First-principles data

α-molybdenum trichloride, two-dimensional crystal, 1L nanosheet by HSE06@PBE → electron affinity χ 4.26 eV
C (carbon), Si at a substitutional site (SiC) in a sheet, Si doping level: 5.56% by PBE (remark: doubtful) → electron affinity χ 4.01 eV